Calculated properties

SrCu₄Ge₃ (P4/mmm); r²SCAN; volume: 17.0 Å³ per atom
In₃Ga₃PSb₅ (Pm), +0.8% [001] uniaxial strain; PBEsol; volume: 30.1 Å³ per atom
SrAg₂SnS₃Se (P1), +0.75% [010] uniaxial strain; HSE06; volume: 25.2 Å³ per atom
Ni₄AgPdSn₈ (C2/m); MACE-MPA-0 (machine-learned potential); volume: 20.2 Å³ per atom
Hg3GeO4 (P1), +0.75% biaxial strain in the (100) plane; r2SCAN+D3(BJ); volume: 17.5 Å³ per atom
MnFe₂CoNi (Fmm2); PET-OMat-S (machine-learned potential); volume: 11.2 Å³ per atom
La₂AgAuIn₄ (Amm2); HSE06; volume: 24.9 Å³ per atom
Ga2NAs (R3m), +0.8% biaxial strain in the (0001) plane; r²SCAN; volume: 17.0 Å³ per atom
WZn₆ (Fm3̄m); OFR2; volume: 15.5 Å³ per atom
Cs3Rb3Bi2 (P3m1), +0.8% biaxial strain in the (0001) plane; r²SCAN; volume: 55.9 Å³ per atom
Ti₄GaC₂O (P6̄m2); PBEsol; volume: 11.5 Å³ per atom
ordered Hf₀.₅Zr₀.₅Fe₂ (F4̄3m), -1% [001] uniaxial strain; LDA (remark: doubtful); volume: 13.0 Å³ per atom
Co₆CuNi₅ (Immm); r²SCAN; volume: 10.7 Å³ per atom
WPdNi2Ge2 (P4mm); MACE-MPA-0 (machine-learned potential); volume: 13.7 Å³ per atom
C8H18N2Te4 (C2/m); SevenNet-l3i5+D3(BJ) (machine-learned potential) (remark: doubtful: it relaxed to a cell whose proportions differ from the given one's by over 8%); volume: 12.3 Å³ per atom
TiV₂W (Immm), biaxial ε∥ = -1%, (100) plane; MACE-MPA-0 (machine-learned potential); volume: 14.8 Å³ per atom